Computed values

r²SCAN+SOC predicts that Y2Cu3Ga2 [No. 12] has a cell volume per atom of 18 Å³ per atom. optB88-vdW predicts that the (110) surface of Cd2SPo [I-42d] (4.4 Å film) has an ionization potential (IP) of 5.5 eV.